First-principles data

Within r2SCAN, Sr14Al8Bi3 (R-3) is found to have an EFG tensor eigenvalue Vzz for Bi of -6.33 ×10²¹ V/m², a ηQ(Bi) of 0.58, an abs(CQ) for Bi of 64.6 MHz and a position of the highest-frequency peak in the bismuth NQR spectrum of 10.5 MHz.

Within r²SCAN+U, HgZnNi2F8 (Cmmm) is found to have a ηQ(Ni) of 0.11.

Within r2SCAN, Sc5Al3 (I4/mmm) is found to have a Neel temperature of 183 K, a magnetic transition temperature (MFA) of 363 K, a Curie–Weiss θ of 246 K, a spin wave (SW) bandwidth WSW of 649 meV and a largest spin-wave velocity of 29 km/s.

Within r²SCAN+rVV10, AuIn2Te4 (P3m1) is found to have an EFG tensor eigenvalue Vzz for Au of -0.60 ×10²¹ V/m², a ηQ(Au) of 0.00, an abs(CQ) for Au of 7.98 MHz and a position of the highest-frequency peak in the gold NQR spectrum of 3.99 MHz.

Within r2SCAN, LaNiIrAs2 (P4/nmm) is found to have an EFG tensor eigenvalue Vzz for Ir of -7.71 ×10²¹ V/m², a ηQ(Ir) of 0.00, an abs(CQ) for Ir of 152 MHz and a position of the highest-frequency peak in the iridium NQR spectrum of 76.1 MHz.

Within r2SCAN, a dilute Ga solute in NbO (Pm-3m) (remark: it replaces Nb) is found to have a strongest solute–vacancy binding energy among neighboring sites of 0.96 eV.

Within r2SCAN, La2IrAgZn4 (Amm2) is found to have an EFG tensor eigenvalue Vzz for Ir of 38.4 ×10²¹ V/m², a ηQ(Ir) of 0.22, an abs(CQ) for Ir of 757 MHz and a position of the highest-frequency peak in the iridium NQR spectrum of 382 MHz.

Within HSE06 + spin-orbit coupling, the Si0.90625Sn0.09375–Si0.40625Ge0.59375 heterointerface, coherently strained to (001)-oriented Si0.5Ge0.5 (remark: the electron barrier from the first layer into the second missed its lab check) is found to have a CBO (second layer − the first layer) of 0.265 eV.

Mn3CrTe4 (P-3m1) was studied in r²SCAN + spin-orbit coupling, where its anisotropy constant K equals -1.01 MJ/m³ and its MAE equals -0.30 meV per magnetic atom.

Within r2SCAN, anhydrite (CaSO4) (Cmcm) (at 600 K) is found to have a κL along a in a single 100 nm grain of 2.5 W/(m·K), a lattice thermal conductivity along the b axis within a single 100 nm grain of 2.9 W/(m·K) and an intragrain lattice thermal conductivity along c for a grain size of 100 nm of 2.7 W/(m·K).

monolayer Bi2Se3 contacted by Bi(0001) was studied in r²SCAN+rVV10 with HSE06 band edges (remark: this method failed a lab check: a barrier's change between two contacts, against spectra), where its Schottky barrier to the conduction band equals -0.827 eV.

Within HSE06 + spin-orbit coupling, p-type transport in LaAgSnTe3 (P21/m) is found to have a thermopower at 300 K for a doping level of 1e+21 cm⁻³ of 18 μV K⁻¹.

Within r2SCAN, RuIr2Cu (P4/mmm) is found to have an EFG tensor eigenvalue Vzz for Ir of 10.1 ×10²¹ V/m² and a ηQ(Ir) of 0.00.

Within r²SCAN+rVV10 with HSE06 band edges, monolayer Bi2Se3 on Mo(110) (remark: the sheet didn't stay whole; this method failed a lab check: a barrier's change between two contacts, against spectra) is found to have a Schottky barrier to the conduction band of -0.562 eV.

Within HSE06 + spin-orbit coupling, electrons in the conduction band of MgS (R3m) is found to have a thermopower at 300 K for a doping level of 1e+18 cm⁻³ of -325 μV K⁻¹ and a thermopower at 300 K for a doping level of 1e+19 cm⁻³ of -145 μV K⁻¹.

a Sb(0001)/CoSi2(110) (fluorite type) stack was studied in r²SCAN+rVV10, where its Wad (capped at 2γ_metal) equals 0.67 J m-2.

ZrRhPtCu (Pmmm) was studied in r2SCAN, where its EFG tensor eigenvalue Vzz for Pt equals 19.1 ×10²¹ V/m² and its ηQ(Pt) equals 0.53.

hcp Dy (P63/mmc) was studied in PBE0, where its lattice parameter along the a axis equals 3.620 Å and its unit-cell parameter c equals 5.834 Å. Measurements on it find a = 3.592, c = 5.655 Å.

Within r2SCAN, Sc2HfAuN (P4/mmm) is found to have an abs(CQ) for Hf of 2601 MHz, a position of the highest-frequency peak in the hafnium NQR spectrum of 557 MHz, an EFG tensor eigenvalue Vzz for Au of 1.70 ×10²¹ V/m², a ηQ(Au) of 0.00, an abs(CQ) for Au of 22.5 MHz and a position of the highest-frequency peak in the gold NQR spectrum of 11.3 MHz.

Within r²SCAN+U+rVV10, CaFeCl6 (C2/c) is found to have a Fe 3d PDOS per atom integrated over occupied states of 5.8, an iron 3d band centre (filled states only, valence band top at zero) of -5.67 eV, a Cl 3p PDOS per atom integrated over occupied states of 5.5 and a chlorine 3p band centre (filled states only, valence band top at zero) of -1.67 eV.

Within r²SCAN+rVV10, a Sb(0001)/BN(110) (zinc blende structure) stack is found to have an interfacial separation of 3.35 Å.

Within r²SCAN with HSE06 band edges, Sr vacancy in Sr2InNbO6 (P21/c) is found to have a (2+/+) level relative to the valence band maximum of 0.77 eV.

Cs2US3 (C2/m) was studied in r²SCAN+rVV10, where its mean net atomic charge of Cs from Bader analysis equals 0.78 e, its mean net atomic charge of U from Bader analysis equals 2.14 e and its mean net atomic charge of S from Bader analysis equals -1.24 e.

α-ZnP2 was studied in r²SCAN + spin-orbit coupling, where its undoped conductivity σ along lattice vector c divided by scattering time τ at 900 K equals 0.00058 ×10¹⁸ per Ω m s.